Simulation summary

compound & symmetry & system & theory & work function Φ [eV] \\
\hline
Nb$_3$Al$_2$N & P4$_1$32, No. 213 & (111) surface plane, top layer Al, then Nb$_3$N & r²SCAN & 3.90 \\
Ru$_2$FeAl & Fm$\bar{3}$m, No. 225 & (111) surface plane, top layer Al, then Ru & r²SCAN & 4.55 \\
MnCo3Al2 & P-3m1 & (10-11) surface, ending in 3 Co over 3 Al & r²SCAN & 4.10 \\
V$_6$O$_{13}$ & Fmmm, No. 69 & (013) surface plane, top layer a half layer of O, then O and O & r²SCAN & 5.51 \\
Zr$_5$Ga$_3$ & P6$_3$/mcm, No. 193 & (10$\bar{1}$1) surface plane, top layer Ga, then Zr & r²SCAN & 3.65 \\
Ca$_2$Pd$_2$Sb & C2/c, No. 15 & (110) surface plane, top layer a half layer of Ca, then Pd & r²SCAN & 2.34 \\
Ba$_2$NbO$_4$ & I4/mmm, No. 139 & (101) surface plane, top layer Ba, then O & r²SCAN & 2.16 \\
Sr2CaMg & P4mm & (101) surface, ending in half a plane of Ca over Mg & r²SCAN & 2.92 \\
TaW$_8$Mo$_3$ & C2/m, No. 12 & (100) surface plane, top layer a half layer of TaMo, then WMo & r²SCAN & 3.82 \\
Heusler Rh$_2$MnAl & - & (100) surface plane, top layer 2 Rh, then MnAl & r²SCAN & 4.14 \\
FeN & F$\bar{4}$3m, No. 216 & (331) surface plane, top layer N, then Fe & r²SCAN & 5.11 \\
LaAuIn & P$\bar{6}$2m, No. 189 & (11$\bar{2}$1) surface plane, top layer 2 Au, then 2 La & r²SCAN & 3.20 \\